First-principles data

trigonal CaAl2Si2O8 [P-3, trigonal] | PET-OMAD-S (machine-learned potential) | wavenumber of the lowest-lying optical phonon at the Brillouin zone centre (negative if imaginary): 120.5 cm^-1 | average κL at 300 K: 8.347 W/mK | lattice thermal conductivity perpendicular to the c axis at 300 K: 9.497 W/mK | lattice contribution to the c-axis thermal conductivity at 300 K: 6.046 W/mK | direction-averaged lattice contribution to the thermal conductivity at 300 K with every element isotopically pure: 8.380 W/mK [observed: CaAl2Si2O8 (anorthite, P-1): thermal conductivity = 1.68 W/(m K) (average over directions), thermal conductivity = 1.68 W/(m K) (295 K), thermal conductivity = 1.69 W/(m K) (293 K)]
monoclinic Pb3Sn3SeS5 [Cm, monoclinic], (100)-plane biaxial strain: +1.5%, cell clamped out of plane | r²SCAN (remark: without LO-TO splitting) | highest-frequency Γ mode without LO–TO splitting: 235 cm^-1
tetragonal CdZnGe2Sb4 [I-4, tetragonal] | HSE06 | calculated E_gap: 0.24 eV
Heusler LiRh2Si | HISS | wavenumber of the lowest-lying optical phonon at the Brillouin zone centre (negative if imaginary): 252.7 cm^-1